CaPt2AlSn (space group P4/nmm); DFT-r2SCAN; abs(C_Q) for Al 2.11 MHz; highest NQR transition frequency for Al 0.634 MHz; electric field gradient V_zz at Sn -7.94 ×10²¹ V/m²; asymmetry parameter of the electric field gradient at Sn 0.00
Ca2ScIrO6 (space group C2/m); DFT-r2SCAN; abs(C_Q) for Sc 5.61 MHz; highest NQR transition frequency for Sc 1.14 MHz
CaPdZn2Ga (space group Imm2); DFT-r2SCAN; abs(C_Q) for Pd 56.5 MHz; highest NQR transition frequency for Pd 16.8 MHz; electric field gradient V_zz at Ga -1.55 ×10²¹ V/m²; asymmetry parameter of the electric field gradient at Ga 0.87; abs(C_Q) for Ga 6.41 MHz; highest NQR transition frequency for Ga 3.58 MHz
InHf3F15 (space group R-3c); DFT-r2SCAN; abs(C_Q) for Hf 847 MHz; highest NQR transition frequency for Hf 174 MHz
LaNiAu (space group P21/c); DFT-r2SCAN; abs(C_Q) for Ni 22.6 MHz; highest NQR transition frequency for Ni 11.7 MHz
ScCo4Al3 (space group P4/mmm); DFT-r2SCAN; abs(C_Q) for Co 12.7 MHz; highest NQR transition frequency for Co 2.69 MHz
CoInCrS3 (space group P2_1/m); DFT-r2SCAN; abs(C_Q) for In 72.8 MHz; highest NQR transition frequency for In 11.4 MHz; electric field gradient V_zz at Cr 0.59 ×10²¹ V/m²; asymmetry parameter of the electric field gradient at Cr 0.56; abs(C_Q) for Cr 2.13 MHz; highest NQR transition frequency for Cr 1.12 MHz
RbBaTaS4 (space group P2_1/m); r2SCAN+rVV10; abs(C_Q) for Ba 32.2 MHz; highest NQR transition frequency for Ba 18.3 MHz; electric field gradient V_zz at Ta -10.1 ×10²¹ V/m²; asymmetry parameter of the electric field gradient at Ta 0.23; abs(C_Q) for Ta 772 MHz; highest NQR transition frequency for Ta 165 MHz
Nb2NiGa3 (space group P6_3/mmc); DFT-r2SCAN; abs(C_Q) for Ni 5.16 MHz; highest NQR transition frequency for Ni 2.58 MHz; electric field gradient V_zz at Ga -5.71 ×10²¹ V/m²; asymmetry parameter of the electric field gradient at Ga 0.73; abs(C_Q) for Ga 23.6 MHz; highest NQR transition frequency for Ga 12.8 MHz
KZnPuTe3 (space group Cmcm); r2SCAN+rVV10; abs(C_Q) for Zn 8.94 MHz; highest NQR transition frequency for Zn 2.56 MHz
Cs4In3PuBr12 (space group Im-3m); r2SCAN+U; abs(C_Q) for In 123 MHz; highest NQR transition frequency for In 20.4 MHz
Ca3Zn3Te2O12 (space group Ia-3d); DFT-r2SCAN; abs(C_Q) for Zn 5.55 MHz; highest NQR transition frequency for Zn 1.67 MHz; electric field gradient V_zz at Te -0.115 ×10²¹ V/m²; asymmetry parameter of the electric field gradient at Te 0.00; electric field gradient V_zz at O 11.1 ×10²¹ V/m²; asymmetry parameter of the electric field gradient at O 0.35